First-principles data

## Ge1 Ru2 (space group Pnma)
r2SCAN results
average QTAIM charge of Ru: -0.17 e
average QTAIM charge of Ge: 0.34 e

## Al1 Mn1 Ta1 (space group Imma)
r2SCAN results
11 component of the elastic stiffness tensor in Voigt notation: 324 GPa
12 component of the elastic stiffness tensor in Voigt notation: 58.2 GPa
13 component of the elastic stiffness tensor in Voigt notation: 66.9 GPa
22 component of the elastic stiffness tensor in Voigt notation: 328 GPa
23 component of the elastic stiffness tensor in Voigt notation: 61.6 GPa
33 component of the elastic stiffness tensor in Voigt notation: 315 GPa

## Al3 Gd2 Ge4 (space group Cmce)
r2SCAN results
electric field gradient V_zz at Gd: 2.40 ×10²¹ V/m²
EFG asymmetry parameter η at the Gd site: 0.76
unsigned quadrupole coupling constant (QCC) of Gd: 73.6 MHz
highest Gd NQR frequency: 40.2 MHz

## Cr2MnZn (space group P4mm)
r2SCAN results
unscreened intraband plasma energy: 3.11 eV
smallest eigenvalue of the unscreened plasma frequency tensor: 0.34 eV
ħω of the lowest plasmon: 14.17 eV
total solar absorptance of an opaque surface: 51 %
daylight transmittance of a 10 nm film: 23 %
spectral width of the indefinite-permittivity range: 0.29 eV

## Bi2 Ce1 Rb3 S6 (space group C2/m)
r²SCAN+rVV10 shifted to the HSE06 gap results
direct absorption onset at α = 1 μm⁻¹: 4.83 eV
computed absorption onset relative to the band gap: 1.91 eV
direct absorption onset at α = 10 μm⁻¹: 5.02 eV
optical absorption coefficient for vertical transitions at a wavelength of 589 nm: 0.00 per μm
theoretical maximum power conversion efficiency of a 0.5 μm thick solar cell from direct absorption: 1.5 %

## Ni1 Pd4 V1 (space group C2/m)
r2SCAN results
minimum nickel–palladium bond distance d_min: 2.66 Å
minimum vanadium–palladium bond distance d_min: 2.67 Å

## tetragonal dimanganese antimonide (space group P4/nmm)
r2SCAN results
Drude plasma energy ħΩ_p: 2.88 eV
√⟨v_F²⟩: 3.32 ×10⁵ m/s
ρ_0λ product: 21.6 ×10⁻¹⁶ Ω m²
min. plasma freq.: 2.59 eV
maximum plasma frequency: 3.02 eV
electrical resistivity times electron mean free path (ρ·λ) for transport along the best axis: 20.4 ×10⁻¹⁶ Ω m²

## As4 Ba2 Ni3 (space group Fmmm)
r2SCAN results
color coordinate L*: 71
a*: -1
CIELAB b*: -2
colour coordinate C* (CIELAB): 2

## Al1 Cu1 S4 Zn2 (space group I-42m)
r²SCAN + spin-orbit coupling results
valence-band spin-splitting energy: 0.00 meV
spin-splitting energy ΔE (CB): 0.00 meV

## Zr6CoZn (space group I4/mmm)
r2SCAN results
imaginary dielectric function ε_2 (interband only) at 3 eV: 16
imaginary dielectric function ε_2 (interband only) at 5 eV: 9.0

## CuCd3Cl8 (space group C2/m)
r²SCAN+U+rVV10 results
average Bader volume per Cu atom: 10.8 Å³
average Bader volume per Cd atom: 15.7 Å³
average Bader volume per Cl atom: 28.1 Å³

## Cu1 F4 Rb2 (space group Cmce)
HSE06 results
computed VBM–CBM gap: 4.91 eV